AuGaZn2(110) slab [P4/mmm], slab thickness = 12.3 Å / HSE06 (remark: doubtful: it includes the strain energy of another functional's geometry) / γ_surf 0.43 J/m^2
Ti4AlSnC2 [P-6m2], (11-20) surface, 7.7 Å film / LDA (remark: doubtful: it includes the strain energy of another functional's geometry) / γ_surf 2.61 J/m^2
SrInSn4 [Immm], (010) surface, 7.0 Å film / PBEsol / γ_surf 0.71 J/m^2
Co2La6Rh(10-10) slab [P-31m], slab thickness = 12.1 Å / r2SCAN+rVV10 / γ_surf 1.06 J/m^2
NbReS2Te2(110) slab [Imm2], slab thickness = 15.3 Å / optPBE-vdW (remark: doubtful: it includes the strain energy of another functional's geometry) / γ_surf 0.55 J/m^2
Nb (niobium) [Fd-3m], (111) slab, slab thickness = 15.4 Å / WC (remark: doubtful: it includes the strain energy of another functional's geometry) / γ_surf 2.57 J/m^2 [observed: Nb (Im-3m): mean surface energy = 2.1 J/m² (high temperature, printed temperature unit doubtful)]
CaO2Zn(10-10) slab [P3_121], slab thickness = 6.3 Å / r2SCAN / γ_surf 1.07 J/m^2
AuIrSn4(101) slab [P4/mmm], slab thickness = 3.8 Å / PET-OMat-S (machine-learned potential) / γ_surf 0.54 J/m^2